Simulation summary

HfTa2Mn3 (space group P4/mmm) was studied in DFT-r2SCAN, where its elastic constant (C11) equals 427 GPa, its elastic constant (C12) equals 116 GPa, its elastic constant (C13) equals 115 GPa, its elastic constant (C33) equals 420 GPa, its elastic constant (C44) equals 77.7 GPa and its elastic constant (C66) equals 80.4 GPa.
rhombohedral RbTmO2 (space group R-3m, no. 166) was studied in DFT-r2SCAN, where its elastic constant (C11) equals 212 GPa, its elastic constant (C12) equals 56.9 GPa, its elastic constant (C13) equals 37.4 GPa, its elastic constant (C33) equals 173 GPa, its elastic constant (C44) equals 36.8 GPa and its elastic constant (C14) equals 7.5 GPa.
Within DFT-r2SCAN, VCr2Si6 (space group C222) is found to have an elastic constant (C44) of 163 GPa, an elastic constant (C55) of 166 GPa and an elastic constant (C66) of 178 GPa.
rhombohedral Sc3Fe8Zn (space group R3m, no. 160) was studied in DFT-r2SCAN, where its elastic constant (C11) equals 217 GPa, its elastic constant (C12) equals 79.1 GPa, its elastic constant (C13) equals 66.5 GPa, its elastic constant (C33) equals 224 GPa, its elastic constant (C44) equals 59.7 GPa and its elastic constant (C14) equals -13.5 GPa.
LaY2Ga (space group P4/mmm) was studied in DFT-r2SCAN, where its elastic constant (C11) equals 76.5 GPa, its elastic constant (C12) equals 22.3 GPa, its elastic constant (C13) equals 35.2 GPa, its elastic constant (C33) equals 63.3 GPa, its elastic constant (C44) equals 45.1 GPa and its elastic constant (C66) equals 30.2 GPa.
Within DFT-r2SCAN, trigonal TiCrGeC (space group P-3m1, no. 164) is found to have an elastic constant (C11) of 294 GPa, an elastic constant (C12) of 93.5 GPa, an elastic constant (C13) of 94.8 GPa, an elastic constant (C33) of 275 GPa, an elastic constant (C44) of 108 GPa and an elastic constant (C14) of -8.5 GPa.
Within DFT-r2SCAN, tetragonal ZrAl2Ge (space group I4/mmm, no. 139) is found to have an elastic constant (C11) of 205 GPa, an elastic constant (C12) of 112 GPa, an elastic constant (C13) of 49.9 GPa, an elastic constant (C33) of 200 GPa, an elastic constant (C44) of 60.6 GPa and an elastic constant (C66) of 128 GPa.
tetragonal PtCu2Zn5 (space group I4/mmm, no. 139) was studied in DFT-r2SCAN, where its elastic constant (C11) equals 194 GPa, its elastic constant (C12) equals 92.7 GPa, its elastic constant (C13) equals 139 GPa, its elastic constant (C33) equals 146 GPa, its elastic constant (C44) equals 86.2 GPa and its elastic constant (C66) equals 48.3 GPa.
Within DFT-r2SCAN, Sr2N2S (space group C2/c) is found to have an elastic constant (C11) of 92.1 GPa, an elastic constant (C12) of 41.4 GPa, an elastic constant (C13) of 37.0 GPa, an elastic constant (C22) of 86.4 GPa, an elastic constant (C23) of 29.2 GPa and an elastic constant (C33) of 100 GPa.
tetragonal AgMg2AlSe4 (space group I-42m, no. 121) was studied in r²SCAN+rVV10, where its elastic constant (C11) equals 71.2 GPa, its elastic constant (C12) equals 49.0 GPa, its elastic constant (C13) equals 48.8 GPa, its elastic constant (C33) equals 64.9 GPa, its elastic constant (C44) equals 24.4 GPa and its elastic constant (C66) equals 25.1 GPa.
Within r²SCAN+rVV10, rhombohedral SrCaY4S8 (space group R3m, no. 160) is found to have an elastic constant (C11) of 87.7 GPa, an elastic constant (C12) of 48.8 GPa, an elastic constant (C13) of 46.5 GPa, an elastic constant (C33) of 95.1 GPa, an elastic constant (C44) of 11.5 GPa and an elastic constant (C14) of 6.1 GPa.
Within r²SCAN+rVV10, LaO (space group Fddd) is found to have an elastic constant (C11) of 131 GPa, an elastic constant (C12) of 44.2 GPa, an elastic constant (C13) of 72.1 GPa, an elastic constant (C22) of 64.9 GPa, an elastic constant (C23) of 28.5 GPa and an elastic constant (C33) of 104 GPa.